{"compound": "β-MoB", "space_group": "Cmcm, #63", "system": "DFT-r2SCAN optimised structure, c0 < a0 < b0", "method": "HSE06", "specific Sharvin conductance, (111) plane [×10¹⁵ S/m²]": 1.02}
{"compound": "IrO2", "space_group": "P42/mnm", "method": "RPBE", "remark": "not checked against measurements", "specific Sharvin conductance, (001) plane [×10¹⁵ S/m²]": 0.509, "specific Sharvin conductance, (100) plane [×10¹⁵ S/m²]": 0.667, "specific Sharvin conductance, (110) plane [×10¹⁵ S/m²]": 0.631, "specific Sharvin conductance, (101) plane [×10¹⁵ S/m²]": 0.562, "specific Sharvin conductance, (111) plane [×10¹⁵ S/m²]": 0.590, "ballistic conductance per area, mean over all planes [×10¹⁵ S/m²]": 0.609}
{"compound": "Be4B", "space_group": "P4/nmm, #129", "system": "geometry optimized at the r²SCAN level", "method": "r²SCAN", "specific Sharvin conductance, (001) plane [×10¹⁵ S/m²]": 0.296, "specific Sharvin conductance, (100) plane [×10¹⁵ S/m²]": 0.597, "specific Sharvin conductance, (110) plane [×10¹⁵ S/m²]": 0.598, "specific Sharvin conductance, (101) plane [×10¹⁵ S/m²]": 0.573, "specific Sharvin conductance, (111) plane [×10¹⁵ S/m²]": 0.577}
{"compound": "HfRuGe", "space_group": "P-62m", "system": "r2SCAN structure", "method": "r2SCAN+SOC", "specific Sharvin conductance, (0001) plane [×10¹⁵ S/m²]": 0.754, "specific Sharvin conductance, (10-10) plane [×10¹⁵ S/m²]": 0.180, "specific Sharvin conductance, (11-20) plane [×10¹⁵ S/m²]": 0.177, "specific Sharvin conductance, (10-11) plane [×10¹⁵ S/m²]": 0.651}
{"compound": "CuS2", "space_group": "Pnnm", "method": "r²SCAN", "remark": "not checked against measurements", "specific Sharvin conductance, (001) plane [×10¹⁵ S/m²]": 0.584, "specific Sharvin conductance, (100) plane [×10¹⁵ S/m²]": 0.711, "specific Sharvin conductance, (010) plane [×10¹⁵ S/m²]": 0.492, "specific Sharvin conductance, (110) plane [×10¹⁵ S/m²]": 0.664, "specific Sharvin conductance, (101) plane [×10¹⁵ S/m²]": 0.614, "specific Sharvin conductance, (011) plane [×10¹⁵ S/m²]": 0.583}
{"compound": "Ta2Be", "space_group": "I4/mcm", "method": "r²SCAN", "remark": "not checked against measurements", "specific Sharvin conductance, (001) plane [×10¹⁵ S/m²]": 0.720, "specific Sharvin conductance, (100) plane [×10¹⁵ S/m²]": 0.547, "specific Sharvin conductance, (110) plane [×10¹⁵ S/m²]": 0.569, "specific Sharvin conductance, (101) plane [×10¹⁵ S/m²]": 0.685, "specific Sharvin conductance, (111) plane [×10¹⁵ S/m²]": 0.664, "ballistic conductance per area, mean over all planes [×10¹⁵ S/m²]": 0.633}
{"compound": "YPd2Ge", "space_group": "Pnma, #62", "system": "r2SCAN-relaxed structure, c < b < a", "method": "r²SCAN", "specific Sharvin conductance, (001) plane [×10¹⁵ S/m²]": 0.179, "specific Sharvin conductance, (100) plane [×10¹⁵ S/m²]": 0.225, "specific Sharvin conductance, (010) plane [×10¹⁵ S/m²]": 0.297, "specific Sharvin conductance, (110) plane [×10¹⁵ S/m²]": 0.252, "specific Sharvin conductance, (101) plane [×10¹⁵ S/m²]": 0.200, "specific Sharvin conductance, (011) plane [×10¹⁵ S/m²]": 0.228}
{"compound": "anti-CdI2-type Ti2O", "system": "geometry optimized at the r²SCAN level", "method": "LAK", "specific Sharvin conductance, (0001) plane [×10¹⁵ S/m²]": 0.580, "specific Sharvin conductance, (10-10) plane [×10¹⁵ S/m²]": 0.402, "specific Sharvin conductance, (11-20) plane [×10¹⁵ S/m²]": 0.392, "specific Sharvin conductance, (10-11) plane [×10¹⁵ S/m²]": 0.435}
{"compound": "Hg", "space_group": "Im-3m, #229", "system": "geometry optimized at the r²SCAN level", "method": "r2SCAN+SOC", "remark": "the lattice has imaginary phonons at 295 K in one or more functionals", "specific Sharvin conductance, (001) plane [×10¹⁵ S/m²]": 0.311, "specific Sharvin conductance, (110) plane [×10¹⁵ S/m²]": 0.333, "specific Sharvin conductance, (111) plane [×10¹⁵ S/m²]": 0.337}
{"compound": "rock-salt LuBi", "space_group": "Fm-3m", "system": "r2SCAN structure", "method": "HSE06", "remark": "without dispersion, so weakly bound layers or chains may lie too far apart", "specific Sharvin conductance, (001) plane [×10¹⁵ S/m²]": 0.0907, "specific Sharvin conductance, (110) plane [×10¹⁵ S/m²]": 0.0933, "specific Sharvin conductance, (111) plane [×10¹⁵ S/m²]": 0.0951}
{"compound": "D022 VNi3", "method": "r²SCAN", "remark": "not checked against measurements", "specific Sharvin conductance, (001) plane [×10¹⁵ S/m²]": 0.635, "specific Sharvin conductance, (100) plane [×10¹⁵ S/m²]": 0.590, "specific Sharvin conductance, (110) plane [×10¹⁵ S/m²]": 0.628, "specific Sharvin conductance, (101) plane [×10¹⁵ S/m²]": 0.600, "specific Sharvin conductance, (111) plane [×10¹⁵ S/m²]": 0.632, "ballistic conductance per area, mean over all planes [×10¹⁵ S/m²]": 0.623}
{"compound": "CsK2", "space_group": "P6_3/mmc, #194", "system": "geometry optimized at the r²SCAN level", "method": "PBEsol", "specific Sharvin conductance, (0001) plane [×10¹⁵ S/m²]": 0.204, "specific Sharvin conductance, (10-10) plane [×10¹⁵ S/m²]": 0.189, "specific Sharvin conductance, (11-20) plane [×10¹⁵ S/m²]": 0.189, "specific Sharvin conductance, (10-11) plane [×10¹⁵ S/m²]": 0.201}